Calculated properties

[r2SCAN+rVV10] one Y adatom on free-standing monolayer 1H-MoS2 carrying a columnar O double substitution of S, at the transition state for passing through: d_min(Y–S) = 2.91 angstrom, deformation energy, E_def, of the 2D sheet = 8.20 eV